Computed values

formula  space group  theory  result
RaEuCl4  No. 123  r2SCAN+rVV10  sizes of spin moments (with spin-orbit coupling, Eu) 6.88 μB; net spin moment (with spin-orbit coupling) 6.98 μB per formula unit
Ni2Pt  No. 63  r²SCAN  sizes of spin moments (with spin-orbit coupling, Ni) 0.86 μB; sizes of spin moments (with spin-orbit coupling, Pt) 0.38 μB; net spin moment (with spin-orbit coupling) 1.95 μB per formula unit